Formula; System; Method; Remark; Energy difference between substitutional Mg and the most stable state of Mg there [eV]; Substitutional magnesium–rhodium vacancy pair energy relative to the most stable magnesium state there [eV]
Mg diffusion along the Si-terminated 3C-SiC(111)/Rh(111) coincidence interface; commensurate 4:3 interface supercell, rotated 30°, SiC strained 0.7%/0.7%; PBEsol; "the same calculation in r2SCAN missed its lab check; an idealized interface"; 0.00; 1.63